Simulation summary

## α-cristobalite SiO2(101) with 4.9 F per nm², etch step (*O)3SiF + H(g) → (*O)2SiF• + *OH (H• breaking the Si-O back bond, from the O side), 1.63 nm² cell
r2SCAN+rVV10 results
length of the newly formed O–H bond in the product: 0.96 Å